intermetallic La6MnBi2 (P-62m) by r2SCAN+rVV10 → La-projected spin moment magnitude from a calculation with spin-orbit coupling 0.38 μ_B, Mn-projected spin moment magnitude from a calculation with spin-orbit coupling 4.10 μ_B, spin contribution to the total magnetic moment with SOC 1.36 μB per formula unit